{"compound": "InGaZnO₄ in a low-density amorphous state at 5.53 g/cm³", "system": "O atom (neighbours Ga at 1.86 Å (which has 4 O), Ga at 1.88 Å (4 O), In at 2.13 Å (5 O)), non-defective cell, melt-quench realization 4, spectrum broadened by 1 eV, photon energies calibrated using the experimental ZnO peak", "method": "r2SCAN with a full core hole", "remark": "not checked against measurements; a learned potential made the glass", "peak cross-section of the O K-edge absorption (1st of 2 peaks) [Mb]": 1.20, "peak cross-section of the O K-edge absorption (2nd of 2 peaks) [Mb]": 1.25}